Calculated properties

## In1 O8 Rb1 Se2 (space group No. 148)
DFT (r2SCAN) results
magnitude of the In quadrupole coupling constant: 35.4 MHz
highest ν$_{NQR}$(In): 5.90 MHz
electric field gradient V$_{zz}$ at Se: -6.61 ×10²¹ V/m²
selenium electric field gradient (EFG) asymmetry parameter: 0.00

## La3ThPa2N6 (space group C2/m)
DFT (r2SCAN) results
electric field gradient V$_{zz}$ at Th: 41.3 ×10²¹ V/m²
thorium electric field gradient (EFG) asymmetry parameter: 0.05
magnitude of the Th quadrupole coupling constant: 3108 MHz
highest ν$_{NQR}$(Th): 932 MHz

## Al3 Cu2 Hf3 Rh1 (space group No. 189)
DFT (r2SCAN) results
density of states at the Fermi level with spin-orbit coupling: 0.58 per eV per atom
spin-orbit-corrected cohesive energy E$_{coh}$: 5.27 eV atom⁻¹

## C20H14N2O8 (space group P-1)
r²SCAN+rVV10 results
H–O nearest-neighbor distance: 1.03 Å
H–N nearest-neighbor distance: 1.06 Å
C–H nearest-neighbor distance: 1.08 Å
C–O nearest-neighbor distance: 1.22 Å
minimum C–C interatomic distance: 1.35 Å

## B3 Ti1 W1 (space group No. 63)
DFT (r2SCAN) results
CIELAB lightness: 79
CIELAB red-green coordinate a*: -1
CIELAB b*: 3
CIE 1976 a,b chroma: 3

## Ca1 Ni2 O18 P4 V2 (space group No. 26)
r²SCAN+U results
m$_e$*: 33.00 m_e

## Al1 Ir1 Ni1 Ti1 (space group No. 216)
DFT (r2SCAN) results
bulk modulus B: 211 GPa

## Ir3 La2 P4 Ti1 (space group No. 115)
DFT (r2SCAN) results
reflectance trough wavelength: 630 nm
reflectance at the local minimum of the reflection spectrum: 40 %

## C$_4$H$_{14}$N$_2$O$_{10}$Te$_2$V$_2$ (space group No. 14)
r²SCAN+U+rVV10 results
net spin moment: 0.00 μB per atom

## Ge1 Y2 Zn5 (space group No. 63)
DFT (r2SCAN) results
average QTAIM atomic volume of Y: 16.2 Å^3
average QTAIM atomic volume of Zn: 17.3 Å^3
average QTAIM atomic volume of Ge: 27.3 Å^3

## Au1 Ge5 Te4 (space group No. 8)
r²SCAN+rVV10 results
average QTAIM atomic volume of Au: 26.4 Å^3
average QTAIM atomic volume of Ge: 19.7 Å^3
average QTAIM atomic volume of Te: 31.1 Å^3

## ScSb2 (space group Pnma)
DFT (r2SCAN) results
bulk modulus B: 69 GPa

## Br2 Cl4 Pt1 Tl2 (space group No. 139)
r²SCAN+rVV10 results
energy separation between the two highest valence bands: 0.00 eV

## Br2 Pb1 Y2 (space group No. 166)
r²SCAN+rVV10 results
Br 4p orbital occupancy per atom: 5.4
mean energy of the filled bromine 4p states measured from the valence band edge: -5.06 eV

## Cd3 Cu2 P10 (space group No. 160)
DFT (r2SCAN) results
m* of holes parallel to the (001) plane: 0.73 m_e
m$_h$* along c: 0.33 m_e

## Au1 Ge3 Pd4 Sr2 (space group No. 115)
DFT (r2SCAN) results
density of states at the Fermi level with spin-orbit coupling: 0.45 per eV per atom

## Ca2Ni4AlSn3 (space group P-4m2)
DFT (r2SCAN) results
heat of formation: -0.41 eV atom⁻¹

## Sr7Ni (space group C2/c)
DFT (r2SCAN) results
remark: metallic, and in good metals electrons carry most of the heat
B/G: 1.63
compressional wave velocity: 2.91 km/s
speed of sound (transverse waves): 1.69 km/s
v$_m$: 1.87 km/s
θ$_D$: 152 K
minimal lattice thermal conductivity (k$_{min}$): 0.26 W/(m K)

## Ga1 Mn1 Rh1 (space group No. 194)
DFT (r2SCAN) results
electric field gradient V$_{zz}$ at Mn: -0.89 ×10²¹ V/m²
manganese electric field gradient (EFG) asymmetry parameter: 0.00
magnitude of the Mn quadrupole coupling constant: 7.13 MHz
highest ν$_{NQR}$(Mn): 2.14 MHz
electric field gradient V$_{zz}$ at Rh: 8.41 ×10²¹ V/m²
rhodium electric field gradient (EFG) asymmetry parameter: 0.00

## La2Ni3Si (space group P63/mmc)
DFT (r2SCAN) results
Ni–Si nearest-neighbor distance: 2.50 Å
La–Ni nearest-neighbor distance: 2.97 Å

## In2 Pd7 Sr3 (space group No. 166)
DFT (r2SCAN) results
interband part of Im ε(ω) at a photon energy of 3 eV: 8.4
interband part of Im ε(ω) at a photon energy of 5 eV: 5.0

## As2 Co1 Ti3 Zr3 (space group No. 189)
DFT (r2SCAN) results
average volume per atom: 17.4 A^3/atom

## C$_{17}$H$_{13}$NO$_5$ (space group No. 2)
r²SCAN+rVV10 results
mean atoms-in-molecules (AIM) charge on C: 0.30 e
mean atoms-in-molecules (AIM) charge on H: 0.16 e
mean atoms-in-molecules (AIM) charge on O: -1.19 e
mean atoms-in-molecules (AIM) charge on N: -1.25 e

## Ag6 In1 Zn3 (space group No. 11)
DFT (r2SCAN) results
plasma energy ħω_p: 7.51 eV
Fermi-surface rms average of v$_F$: 12.2 ×10⁵ m/s
ρ$_0$ × λ: 11.1 ×10⁻¹⁶ Ω m²
minimum plasma energy ħω_p: 6.85 eV
maximum plasma frequency: 7.86 eV
product of bulk resistivity and mean free path (ρ$_{0λ}$) along the optimal axis: 10.1 ×10⁻¹⁶ Ω m²

## rubidium zirconium phosphate (RbZr$_2$(PO$_4$)$_3$) (space group No. 167)
DFT (r2SCAN) results
Rb 4p orbital occupancy per atom: 6.0
mean energy of the filled rubidium 4p states measured from the valence band edge: -8.30 eV
Zr 4d orbital occupancy per atom: 1.7
mean energy of the filled zirconium 4d states measured from the valence band edge: -3.89 eV
P 3p orbital occupancy per atom: 1.0
mean energy of the filled phosphorus 3p states measured from the valence band edge: -4.98 eV

## Cr1 Nb1 Pd14 (space group No. 123)
DFT (r2SCAN) results
Fermi-level DOS projected onto Nb 4d orbitals (per eV per Nb atom): 0.68
Fermi-level DOS projected onto Cr 3d orbitals (per eV per Cr atom): 1.47
Fermi-level DOS projected onto Pd 4d orbitals (per eV per Pd atom): 0.93

## As2 Bi1 P3 Y6 (space group No. 12)
DFT (r2SCAN) results
ρλ figure of merit along the worst transport axis: 93.3 ×10⁻¹⁶ Ω m²

## Ba1 O6 Pu1 Tb1 (space group No. 163)
DFT (r2SCAN) results
heat of formation: -3.03 eV atom⁻¹

## skutterudite Co2Ge3S3 (space group R-3)
DFT (r2SCAN) results
C11: 236 GPa
C12: 54.0 GPa
C13: 63.5 GPa
C33: 235 GPa
C44: 97.7 GPa
C14: 10.5 GPa

## Ba6 Br3 N2 Rh1 (space group No. 12)
r²SCAN+rVV10 results
calculated energy gap: 1.64 eV

## titanium oxysulfate (TiO(SO$_4$)) (space group No. 15)
DFT (r2SCAN) results
n-type DOS effective mass: 6.9 m_e
effective conduction band density of states (300 K): 4.5e+20 cm^-3
energy distance from the lowest conduction band to the next: 0.00 eV
hole effective mass: 6.2 m_e
DOS effective mass m*$_{DOS}$ (holes): 9.2 m_e
effective density of states for holes at T = 300 K: 7.1e+20 cm^-3

## huntite-type TbCr$_3$(BO$_3$)$_4$
hybrid DFT (HSE06) results
remark: 4f levels left out
calculated energy gap: 4.81 eV